Calculated properties

Compound & Space group & Case & Theory & Remark & Seebeck coefficient at 900 K (doping 1e+18 per cm³) [μV/K] & Seebeck coefficient at 900 K (doping 1e+19 per cm³) [μV/K] & Seebeck coefficient at 900 K (doping 1e+20 per cm³) [μV/K] & Seebeck coefficient at 900 K (doping 1e+21 per cm³) [μV/K] \\
\hline
KSb$_{2}$ & C2/m & mobile electrons & r²SCAN+SOC & The undoped crystal's own electrons and holes change the coefficient by 10 μV/K or more up to 10¹⁸ per cm³ at 600 K and up to 10¹⁹ at 900 K, and the second set's often at heavier doping and lower temperature too. Those values hang on the gap, and on giving electrons and holes the same relaxation time. r2SCAN usually makes a gap too narrow. HSE06 gives these bands a gap of 0.64 eV & -154 & -250 & -196 & -89 \\